Simulation summary

HSE06+SOC gives electrons in orthorhombic strontium plumbate (Pnma) a 300 K Seebeck coefficient when doped to 1e+18 carriers per cubic centimeter of -390 μV/K, a 300 K Seebeck coefficient when doped to 1e+19 carriers per cubic centimeter of -200 μV/K and a 300 K Seebeck coefficient when doped to 1e+20 carriers per cubic centimeter of -62 μV/K.

r2SCAN+SOC gives holes in orthorhombic SrYGa₃O₇ (Cmm2) a 300 K Seebeck coefficient when doped to 1e+18 carriers per cubic centimeter of 724 μV/K, a 300 K Seebeck coefficient when doped to 1e+19 carriers per cubic centimeter of 526 μV/K, a 300 K Seebeck coefficient when doped to 1e+20 carriers per cubic centimeter of 330 μV/K and a 300 K Seebeck coefficient when doped to 1e+21 carriers per cubic centimeter of 145 μV/K.

r2SCAN+SOC gives electrons in orthorhombic CaIrIn₄ (Pmma) (remark: The undoped crystal's own electrons and holes change the coefficient by 10 μV/K or more up to 10²¹ per cm³ at 300 K, up to 10²¹ at 600 K and up to 10²¹ at 900 K, and the second set's often at heavier doping and lower temperature too. Those values, of which some even have their sign reversed, hang on the overlap, and on giving electrons and holes the same relaxation time. HSE06 gives these bands no gap) a 300 K Seebeck coefficient when doped to 1e+18 carriers per cubic centimeter of 0 μV/K, a 300 K Seebeck coefficient when doped to 1e+19 carriers per cubic centimeter of 0 μV/K, a 300 K Seebeck coefficient when doped to 1e+20 carriers per cubic centimeter of 1 μV/K and a 300 K Seebeck coefficient when doped to 1e+21 carriers per cubic centimeter of 3 μV/K.

HSE06+SOC predicts that holes in orthorhombic BaAgScSe₂S (Cmcm) has a 300 K Seebeck coefficient when doped to 1e+18 carriers per cubic centimeter of 424 μV/K, a 300 K Seebeck coefficient when doped to 1e+19 carriers per cubic centimeter of 234 μV/K, a 300 K Seebeck coefficient when doped to 1e+20 carriers per cubic centimeter of 99 μV/K and a 300 K Seebeck coefficient when doped to 1e+21 carriers per cubic centimeter of 36 μV/K.

r2SCAN+SOC predicts that holes in stannite CZGS (I-42m) (remark: The undoped crystal's own electrons and holes change the coefficient by 10 μV/K or more up to 10¹⁹ per cm³ at 900 K, and the second set's often at heavier doping and lower temperature too. Those values hang on the gap, and on giving electrons and holes the same relaxation time. r2SCAN usually makes a gap too narrow. HSE06 gives these bands a gap of 1.64 eV) has a 300 K Seebeck coefficient when doped to 1e+18 carriers per cubic centimeter of 544 μV/K, a 300 K Seebeck coefficient when doped to 1e+19 carriers per cubic centimeter of 349 μV/K, a 300 K Seebeck coefficient when doped to 1e+20 carriers per cubic centimeter of 173 μV/K and a 300 K Seebeck coefficient when doped to 1e+21 carriers per cubic centimeter of 68 μV/K.

r2SCAN+SOC predicts that holes in monoclinic Ca₂Ir₂Si (C2/c) (remark: The undoped crystal's own electrons and holes change the coefficient by 10 μV/K or more up to 10²¹ per cm³ at 300 K, up to 10²¹ at 600 K and up to 10²¹ at 900 K, and the second set's often at heavier doping and lower temperature too. Those values, of which some even have their sign reversed, hang on the overlap, and on giving electrons and holes the same relaxation time. HSE06 gives these bands no gap) has a 300 K Seebeck coefficient when doped to 1e+18 carriers per cubic centimeter of -9 μV/K, a 300 K Seebeck coefficient when doped to 1e+19 carriers per cubic centimeter of -9 μV/K, a 300 K Seebeck coefficient when doped to 1e+20 carriers per cubic centimeter of -10 μV/K and a 300 K Seebeck coefficient when doped to 1e+21 carriers per cubic centimeter of -13 μV/K.

r2SCAN+SOC predicts that electrons in NbIrGe (Pnma) (remark: The undoped crystal's own electrons and holes change the coefficient by 10 μV/K or more up to 10²¹ per cm³ at 300 K, up to 10²¹ at 600 K and up to 10²¹ at 900 K, and the second set's often at heavier doping and lower temperature too. Those values, of which some even have their sign reversed, hang on the overlap, and on giving electrons and holes the same relaxation time) has a 300 K Seebeck coefficient when doped to 1e+18 carriers per cubic centimeter of 1 μV/K, a 300 K Seebeck coefficient when doped to 1e+19 carriers per cubic centimeter of 1 μV/K, a 300 K Seebeck coefficient when doped to 1e+20 carriers per cubic centimeter of 0 μV/K and a 300 K Seebeck coefficient when doped to 1e+21 carriers per cubic centimeter of -3 μV/K.

r2SCAN+SOC gives electrons in rhombohedral Ba₂CdB₆O₁₂ (R-3) a 300 K Seebeck coefficient when doped to 1e+18 carriers per cubic centimeter of -419 μV/K, a 300 K Seebeck coefficient when doped to 1e+19 carriers per cubic centimeter of -227 μV/K and a 300 K Seebeck coefficient when doped to 1e+20 carriers per cubic centimeter of -77 μV/K.

HSE06+SOC gives electrons in rhombohedral AgBi₂RhO₆ (R3) a 300 K Seebeck coefficient when doped to 1e+18 carriers per cubic centimeter of -569 μV/K, a 300 K Seebeck coefficient when doped to 1e+19 carriers per cubic centimeter of -372 μV/K, a 300 K Seebeck coefficient when doped to 1e+20 carriers per cubic centimeter of -186 μV/K and a 300 K Seebeck coefficient when doped to 1e+21 carriers per cubic centimeter of -59 μV/K.

HSE06+SOC predicts that holes in orthorhombic Ca₂Ta₂O₇ (calcium pyrotantalate) (Cmc2₁) has a 300 K Seebeck coefficient when doped to 1e+18 carriers per cubic centimeter of 681 μV/K, a 300 K Seebeck coefficient when doped to 1e+19 carriers per cubic centimeter of 483 μV/K, a 300 K Seebeck coefficient when doped to 1e+20 carriers per cubic centimeter of 290 μV/K and a 300 K Seebeck coefficient when doped to 1e+21 carriers per cubic centimeter of 116 μV/K.

r2SCAN+SOC gives holes in CsClO4 (Pnma) (remark: The holes are so heavy that they may hop rather than move in bands, which the calculation assumes) a 300 K Seebeck coefficient when doped to 1e+18 carriers per cubic centimeter of 867 μV/K, a 300 K Seebeck coefficient when doped to 1e+19 carriers per cubic centimeter of 668 μV/K, a 300 K Seebeck coefficient when doped to 1e+20 carriers per cubic centimeter of 470 μV/K and a 300 K Seebeck coefficient when doped to 1e+21 carriers per cubic centimeter of 272 μV/K.

r2SCAN+SOC predicts that holes in Hg(OH)F (P212121) has a 300 K Seebeck coefficient when doped to 1e+18 carriers per cubic centimeter of 640 μV/K, a 300 K Seebeck coefficient when doped to 1e+19 carriers per cubic centimeter of 444 μV/K, a 300 K Seebeck coefficient when doped to 1e+20 carriers per cubic centimeter of 259 μV/K and a 300 K Seebeck coefficient when doped to 1e+21 carriers per cubic centimeter of 112 μV/K.

r2SCAN+SOC gives holes in Cs2CeCl6 (P-3m1) a 300 K Seebeck coefficient when doped to 1e+18 carriers per cubic centimeter of 740 μV/K, a 300 K Seebeck coefficient when doped to 1e+19 carriers per cubic centimeter of 541 μV/K, a 300 K Seebeck coefficient when doped to 1e+20 carriers per cubic centimeter of 344 μV/K and a 300 K Seebeck coefficient when doped to 1e+21 carriers per cubic centimeter of 154 μV/K.

r2SCAN+SOC predicts that holes in orthorhombic magnesium metasilicate perovskite has a 300 K Seebeck coefficient when doped to 1e+18 carriers per cubic centimeter of 694 μV/K, a 300 K Seebeck coefficient when doped to 1e+19 carriers per cubic centimeter of 496 μV/K, a 300 K Seebeck coefficient when doped to 1e+20 carriers per cubic centimeter of 304 μV/K and a 300 K Seebeck coefficient when doped to 1e+21 carriers per cubic centimeter of 146 μV/K.

HSE06+SOC predicts that electrons in Sr2AlSiP (P21/m) has a 300 K Seebeck coefficient when doped to 1e+18 carriers per cubic centimeter of -544 μV/K, a 300 K Seebeck coefficient when doped to 1e+19 carriers per cubic centimeter of -347 μV/K, a 300 K Seebeck coefficient when doped to 1e+20 carriers per cubic centimeter of -163 μV/K and a 300 K Seebeck coefficient when doped to 1e+21 carriers per cubic centimeter of -41 μV/K.

r2SCAN+SOC predicts that holes in orthorhombic Ba₂CaBi₂ (Cmc2₁) (remark: The undoped crystal's own electrons and holes change the coefficient by 10 μV/K or more up to 10¹⁸ per cm³ at 900 K, and the second set's often at heavier doping and lower temperature too. Those values hang on the gap, and on giving electrons and holes the same relaxation time. r2SCAN usually makes a gap too narrow. HSE06 gives these bands a gap of 0.95 eV) has a 300 K Seebeck coefficient when doped to 1e+18 carriers per cubic centimeter of 485 μV/K, a 300 K Seebeck coefficient when doped to 1e+19 carriers per cubic centimeter of 290 μV/K, a 300 K Seebeck coefficient when doped to 1e+20 carriers per cubic centimeter of 118 μV/K and a 300 K Seebeck coefficient when doped to 1e+21 carriers per cubic centimeter of 33 μV/K.